{"formula": "Pb2TaRuO6", "sg": "R-3", "case": "Bi substituting for Pb, 1 in 6", "xc": "DFT (PBEsol)", "electronic DOS in a window of about ±0.4 eV centered on the Fermi energy [states/eV per atom]": 0.355, "spin polarisation near the Fermi level [%]": -39.53, "net spin magnetisation per cell [Bohr magnetons]": 1.987, "largest local spin magnetic moment μ_spin [Bohr magnetons]": 0.481}
{"formula": "ZnTe", "sg": "P6₄22", "case": "Fe dopant on a Zn site (Fe_Zn), 1 of 12 replaced", "xc": "r2SCAN meta-GGA", "net spin magnetisation per cell [Bohr magnetons]": 4, "largest local spin magnetic moment μ_spin [Bohr magnetons]": 3.455}